Computed values

crystal	functional	remark	valence offset (film less substrate) [eV]	conduction offset (film less substrate) [eV]
Sr2Sn(001) covered by Sr2Si(001)	r²SCAN+rVV10 with HSE06 band edges	-	-0.436	-0.172
F-43m AlP(110) on P-4m2 AlInP2(112) [zincblende (110)]	r²SCAN+rVV10 with HSE06 band edges	-	-0.541	-0.463
PdSe(100) covered by CdBr2(0001) [4H polytype]	r²SCAN+rVV10 with HSE06 band edges	-	-1.96	1.02
ScN(100) covered by tetragonal GeO2(100)	r²SCAN+rVV10 with HSE06 band edges	-	-2.90	-0.0747
InGaAs2(001) [zincblende (100)] covered by CuGaO2(01-12)	r²SCAN+rVV10 with HSE06 band edges	-	-1.48	0.403
P63/mmc BN(0001) on P-3m1 La2O3(0001)	r²SCAN+rVV10 with HSE06 band edges	-	0.104	0.347
rhombohedral InSe(0001) covered by KNdTe2(0001)	r²SCAN+rVV10 with HSE06 band edges	4f levels left out	1.68	2.15
Cu3PSe4(010) covered by YNbO4(22-1)	r²SCAN+rVV10 with HSE06 band edges	-	-3.09	1.02
Si(100) covered by KLaTe2(11-20)	r²SCAN+rVV10 with HSE06 band edges	-	-1.19	-0.347
SiSe2(110) covered by SiO2(110) [I-42d]	r²SCAN+rVV10 with HSE06 band edges	-	-4.52	0.654
AgInS2(101) covered by InNbO4(010)	r²SCAN+rVV10 with HSE06 band edges	-	-1.98	1.44
Fm-3m BaF2(110) on R-3m TlBiS2(10-14)	r²SCAN+rVV10 with HSE06 band edges	-	-4.78	3.66